Calculated properties

RhCo (space group P6₃/mmc) by DFT-PBEsol -> calculated band gap 0.00 eV